HfZrCN (R3m), (11-20)-oriented surface, 9.7 Å film by GGA-PBEsol -> E_vac − EF 3.26 eV